DFT results

RPBE gives an adsorbed Fe monomer at a type-B step (triangular microfacet) on Ru(0001) (remark: the same calculation in r2SCAN+rVV10 missed its lab check on barriers) an Ea for hopping on the upper terrace of 0.249 eV, a ledge diffusion barrier, hopping at the foot of the step of 0.492 eV, a step-descent barrier by hopping, from the upper step edge of 0.614 eV, an Ehrlich-Schwoebel (ES) barrier, hopping mechanism, as descent saddle minus terrace saddle of 0.502 eV, an exchange barrier for interlayer transport down the step, measured from the upper-edge site of 0.773 eV and an Ehrlich–Schwoebel barrier for exchange (step-descent saddle energy minus terrace saddle energy) of 0.661 eV.
RPBE gives a single Cu adatom at a B-type step on Cu(111) with Ru in every other edge site (remark: the same calculation in r2SCAN+rVV10 missed its lab check on barriers; the added element's arrangement is assumed) an Ea for hopping on the upper terrace of 0.061 eV and an Ehrlich-Schwoebel (ES) barrier, hopping mechanism, as descent saddle minus terrace saddle of -0.005 eV.
r2SCAN+rVV10 predicts that a single Sn adatom at an A step (with a square microfacet) of Ir(111) (remark: this method missed its lab check on barriers) has an Ea for hopping on the upper terrace of 0.163 eV, a ledge diffusion barrier, hopping at the foot of the step of 0.614 eV, a step-descent barrier by hopping, from the upper step edge of 0.149 eV and an Ehrlich-Schwoebel (ES) barrier, hopping mechanism, as descent saddle minus terrace saddle of 0.043 eV.
r2SCAN+rVV10 predicts that the isolated Rh adatom on Au(111) at an A step (square microfacet) (remark: this method missed its lab check on barriers; the adatom is metastable, as it's lower once it enters or rearranges the surface) has an Ea for hopping on the upper terrace of 0.117 eV, a ledge diffusion barrier, hopping at the foot of the step of 0.669 eV, a step-descent barrier by hopping, from the upper step edge of 0.539 eV, an Ehrlich-Schwoebel (ES) barrier, hopping mechanism, as descent saddle minus terrace saddle of 0.352 eV, an exchange barrier for interlayer transport down the step, measured from the upper-edge site of 0.023 eV and an Ehrlich–Schwoebel barrier for exchange (step-descent saddle energy minus terrace saddle energy) of -0.164 eV.
r2SCAN+rVV10 gives an adsorbed Au monomer at a type-B step (triangular microfacet) on Mg(0001) (remark: this method missed its lab check on barriers; the adatom is metastable, as it's lower once it enters or rearranges the surface) an Ea for hopping on the upper terrace of 0.048 eV, a ledge diffusion barrier, hopping at the foot of the step of 0.335 eV, a step-descent barrier by hopping, from the upper step edge of 0.372 eV, an Ehrlich-Schwoebel (ES) barrier, hopping mechanism, as descent saddle minus terrace saddle of 0.218 eV, an exchange barrier for interlayer transport down the step, measured from the upper-edge site of 0.019 eV and an Ehrlich–Schwoebel barrier for exchange (step-descent saddle energy minus terrace saddle energy) of -0.135 eV.